[r2SCAN meta-GGA] hexagonal vanadium diphosphide [No. 191]: electronic density of states near the Fermi level (within about 0.2 eV) = 0.823 states/eV per atom
[DFT (PBEsol)] rhombohedral Ag1 Al1 Li5 Sn1 [No. 160], uniaxial strain ε = -0.8% along [0001]: electronic density of states near the Fermi level (within about 0.2 eV) = 0.322 states/eV per atom, strain energy = 0.390 meV atom⁻¹, σ_uniaxial (tensile > 0) = -0.751 GPa
[r2SCAN meta-GGA] tetragonal Mo1 O2 Pb1 S1 [No. 123]: electronic density of states near the Fermi level (within about 0.2 eV) = 0.490 states/eV per atom
[revPBE] indium(III) telluride, two-dimensional structure: electronic density of states near the Fermi level (within about 0.2 eV) = 0.369 states/eV per atom
[r2SCAN meta-GGA] monoclinic Co2 Ga1 Li1 O4 [No. 12], (001) in-plane biaxial strain of +3%, no out-of-plane cell relaxation (remark: doubtful): electronic density of states near the Fermi level (within about 0.2 eV) = 0.053 states/eV per atom
[WC] hexagonal Ir1 Mn3 [No. 194], uniaxial strain ε = +1.5% along [1-100]: electronic density of states near the Fermi level (within about 0.2 eV) = 1.096 states/eV per atom
[r2SCAN+rVV10] MoReTe4 [P-6m2]: electronic density of states near the Fermi level (within about 0.2 eV) = 0.330 states/eV per atom, degree of spin polarisation around EF = 74.44 %, maximum site-projected spin moment = 0.997 μB
[DFT (PBE)] Si5C3Ge2 [I-4m2], +3.6% uniaxial strain along [001]: electronic density of states near the Fermi level (within about 0.2 eV) = 0.239 states/eV per atom, σ_uniaxial (tensile > 0) = 5.275 GPa
[DFT (PBE)] orthorhombic N5 Nb2 Ti3 [No. 71], (001) in-plane biaxial strain of +2%, no out-of-plane cell relaxation: electronic density of states near the Fermi level (within about 0.2 eV) = 0.489 states/eV per atom
[DFT (PBE)] trigonal N3 Nb1 Ta1 V1 [No. 156], biaxial ε∥ = +3.6%, (0001) plane (remark: doubtful): electronic density of states near the Fermi level (within about 0.2 eV) = 0.170 states/eV per atom
[DFT (PBEsol)] monoclinic Pd1 Si4 Ti1 Zr2 [No. 6], biaxial ε∥ = +1.2%, (010) plane: electronic density of states near the Fermi level (within about 0.2 eV) = 0.625 states/eV per atom, strain energy = 2.496 meV atom⁻¹, mean in-plane stress σ∥ (positive = tensile) = 2.248 GPa
[DFT (PBE)] orthorhombic Au2 P2 Si1 [No. 63]: electronic density of states near the Fermi level (within about 0.2 eV) = 0.331 states/eV per atom
[LAK] hexagonal N3 Nb2 Ta1 [No. 187], (0001) in-plane biaxial strain of +2.25%, no out-of-plane cell relaxation: electronic density of states near the Fermi level (within about 0.2 eV) = 0.045 states/eV per atom
[DFT-LDA] hexagonal Ir3 Ru7 [No. 187]: electronic density of states near the Fermi level (within about 0.2 eV) = 0.820 states/eV per atom
[DFT-LDA] La2FeAl3 [R-3m]: electronic density of states near the Fermi level (within about 0.2 eV) = 0.962 states/eV per atom, degree of spin polarisation around EF = -35.16 %, maximum site-projected spin moment = 2.153 μB
[DFT (PBEsol)] tetragonal Ag1 Pt1 Zr2 [No. 123]: electronic density of states near the Fermi level (within about 0.2 eV) = 1.000 states/eV per atom, mean carrier speed at the Fermi energy = 3.800 10⁵ m/s
[DFT (PBE)] tetragonal Ge5 Si4 Zr1 [No. 119]: electronic density of states near the Fermi level (within about 0.2 eV) = 0.263 states/eV per atom
[r2SCAN meta-GGA] Co2HfSi2 [I4/mmm], +1.6% biaxial strain in the (001) plane, other dimensions held: electronic density of states near the Fermi level (within about 0.2 eV) = 0.492 states/eV per atom
[DFT (PBE)] Hf3GeSn2 [P-6m2]: electronic density of states near the Fermi level (within about 0.2 eV) = 0.457 states/eV per atom
[WC] Br2 Co1 O2 Ti1, two-dimensional structure: electronic density of states near the Fermi level (within about 0.2 eV) = 0.316 states/eV per atom, degree of spin polarisation around EF = -65.02 %, maximum site-projected spin moment = 2.408 μB
[r2SCAN meta-GGA] orthorhombic C1 N2 Ti1 W2 [No. 38] (remark: doubtful): electronic density of states near the Fermi level (within about 0.2 eV) = 0.045 states/eV per atom
[r2SCAN meta-GGA] orthorhombic Ag1 Bi1 In1 [No. 44], uniaxial [010] strain of +2%, laterally clamped: electronic density of states near the Fermi level (within about 0.2 eV) = 0.404 states/eV per atom, mean carrier speed at the Fermi energy = 10.04 10⁵ m/s, σ_uniaxial (tensile > 0) = 1.255 GPa
[r2SCAN meta-GGA] orthorhombic Al1 Co1 Pt1 Ti1 [No. 47], biaxial ε∥ = -2.4%, (001) plane: electronic density of states near the Fermi level (within about 0.2 eV) = 0.442 states/eV per atom, mean carrier speed at the Fermi energy = 4.043 10⁵ m/s, degree of spin polarisation around EF = 66.91 %, maximum site-projected spin moment = 1.479 μB
[PW91] PbSi3C2Ge2 [Pmm2]: electronic density of states near the Fermi level (within about 0.2 eV) = 0.190 states/eV per atom